| compound | symmetry | method | result |
|---|---|---|---|
| CrSn2V3(PO4)6 | P1 | r²SCAN+U | ⟨V_Bader⟩(Cr) 7.7 Å^3; ⟨V_Bader⟩(Sn) 23.0 Å^3; ⟨V_Bader⟩(V) 7.2 Å^3; ⟨V_Bader⟩(P) 2.8 Å^3; ⟨V_Bader⟩(O) 15.2 Å^3 |
| monoclinic LaAgTe2 | P21/c, monoclinic | r²SCAN+rVV10 | ⟨V_Bader⟩(Ag) 21.5 Å^3; ⟨V_Bader⟩(La) 23.3 Å^3; ⟨V_Bader⟩(Te) 37.1 Å^3 |
| hexagonal ScZrCu4Ga2 | P-6m2, hexagonal | r²SCAN | ⟨V_Bader⟩(Sc) 11.2 Å^3; ⟨V_Bader⟩(Zr) 14.0 Å^3; ⟨V_Bader⟩(Cu) 15.5 Å^3; ⟨V_Bader⟩(Ga) 16.8 Å^3 |
| orthorhombic CaLaAgS3 | Cmcm, orthorhombic | r²SCAN | ⟨V_Bader⟩(Ag) 19.5 Å^3; ⟨V_Bader⟩(Ca) 14.7 Å^3; ⟨V_Bader⟩(La) 20.6 Å^3; ⟨V_Bader⟩(S) 29.6 Å^3 |
| beta-strontium carbodiimide | - | r²SCAN | ⟨V_Bader⟩(Sr) 18.3 Å^3; ⟨V_Bader⟩(C) 8.4 Å^3; ⟨V_Bader⟩(N) 21.0 Å^3 |
| BaAgInP2 | C2/m | r²SCAN+rVV10 | ⟨V_Bader⟩(Ba) 29.7 Å^3; ⟨V_Bader⟩(Ag) 19.7 Å^3; ⟨V_Bader⟩(In) 20.9 Å^3; ⟨V_Bader⟩(P) 30.2 Å^3 |
| tetragonal ordered RuSn0.5Ge0.5 | P4/mmm, tetragonal | r²SCAN | ⟨V_Bader⟩(Ru) 16.3 Å^3; ⟨V_Bader⟩(Sn) 15.1 Å^3; ⟨V_Bader⟩(Ge) 12.7 Å^3 |
| monoclinic ScZrCu3 | C2/m, monoclinic | r²SCAN | ⟨V_Bader⟩(Sc) 11.4 Å^3; ⟨V_Bader⟩(Zr) 15.6 Å^3; ⟨V_Bader⟩(Cu) 17.9 Å^3 |
| cubic Y6Mg23Sb | Fm-3m, cubic | r²SCAN | ⟨V_Bader⟩(Y) 21.7 Å^3; ⟨V_Bader⟩(Mg) 24.6 Å^3; ⟨V_Bader⟩(Sb) 43.2 Å^3 |
| orthorhombic Fe3Co3Ni2 | Immm, orthorhombic | r²SCAN | ⟨V_Bader⟩(Fe) 10.7 Å^3; ⟨V_Bader⟩(Co) 11.6 Å^3; ⟨V_Bader⟩(Ni) 11.4 Å^3 |
| tetragonal Y5Al2Sn | I4/mcm, tetragonal | r²SCAN | ⟨V_Bader⟩(Y) 20.3 Å^3; ⟨V_Bader⟩(Al) 35.3 Å^3; ⟨V_Bader⟩(Sn) 46.1 Å^3 |
| C24H24FeN6O2Se2 | P-1 | r²SCAN+rVV10 | ⟨V_Bader⟩(N) 15.8 Å^3; ⟨V_Bader⟩(H) 6.1 Å^3; ⟨V_Bader⟩(Fe) 9.6 Å^3; ⟨V_Bader⟩(C) 10.4 Å^3; ⟨V_Bader⟩(O) 14.5 Å^3; ⟨V_Bader⟩(Se) 36.5 Å^3 |
| rhombohedral SrIr6In12 | R-3m, rhombohedral | r²SCAN | ⟨V_Bader⟩(Sr) 23.4 Å^3; ⟨V_Bader⟩(Ir) 24.9 Å^3; ⟨V_Bader⟩(In) 20.0 Å^3 |
| Th2Ag | I4/mcm | r²SCAN | ⟨V_Bader⟩(Th) 30.1 Å^3; ⟨V_Bader⟩(Ag) 23.8 Å^3 |
| tetragonal SrCa2YPd | P4/mmm, tetragonal | r²SCAN | ⟨V_Bader⟩(Sr) 34.5 Å^3; ⟨V_Bader⟩(Ca) 20.2 Å^3; ⟨V_Bader⟩(Y) 46.8 Å^3; ⟨V_Bader⟩(Pd) 61.9 Å^3 |
| monoclinic K2Au2ThTe4 | C2/m, monoclinic | r²SCAN+rVV10 | ⟨V_Bader⟩(K) 22.4 Å^3; ⟨V_Bader⟩(Au) 27.1 Å^3; ⟨V_Bader⟩(Th) 22.7 Å^3; ⟨V_Bader⟩(Te) 42.4 Å^3 |
| tetragonal CrNi5Sb | P4/mmm, tetragonal | r²SCAN | ⟨V_Bader⟩(Cr) 9.7 Å^3; ⟨V_Bader⟩(Ni) 12.1 Å^3; ⟨V_Bader⟩(Sb) 20.2 Å^3 |
| monoclinic MnAmOTe2 | C2/m, monoclinic | r²SCAN | ⟨V_Bader⟩(Mn) 11.9 Å^3; ⟨V_Bader⟩(Am) 20.5 Å^3; ⟨V_Bader⟩(O) 12.7 Å^3; ⟨V_Bader⟩(Te) 33.4 Å^3 |
| Ni15Zn4Sn | P4/mmm | r²SCAN | ⟨V_Bader⟩(Ni) 11.4 Å^3; ⟨V_Bader⟩(Zn) 10.5 Å^3; ⟨V_Bader⟩(Sn) 14.4 Å^3 |
| cubic NbNi4Cu | F-43m, cubic | r²SCAN | ⟨V_Bader⟩(Nb) 13.2 Å^3; ⟨V_Bader⟩(Ni) 11.4 Å^3; ⟨V_Bader⟩(Cu) 12.2 Å^3 |
| hexagonal ordered La5Sn1.5Ge1.5 | P-62m, hexagonal | r²SCAN | ⟨V_Bader⟩(La) 28.2 Å^3; ⟨V_Bader⟩(Sn) 42.2 Å^3; ⟨V_Bader⟩(Ge) 36.7 Å^3 |
| tetragonal RhPd2Cu | P4/mmm, tetragonal | r²SCAN | ⟨V_Bader⟩(Rh) 14.5 Å^3; ⟨V_Bader⟩(Pd) 15.0 Å^3; ⟨V_Bader⟩(Cu) 11.1 Å^3 |
| Y2Zn3Al | Fmmm | r²SCAN | ⟨V_Bader⟩(Y) 16.6 Å^3; ⟨V_Bader⟩(Zn) 22.9 Å^3; ⟨V_Bader⟩(Al) 20.2 Å^3 |
| C28H8F10S4 | P-1 | r²SCAN+rVV10 | ⟨V_Bader⟩(C) 9.5 Å^3; ⟨V_Bader⟩(H) 6.1 Å^3; ⟨V_Bader⟩(S) 24.2 Å^3; ⟨V_Bader⟩(F) 15.1 Å^3 |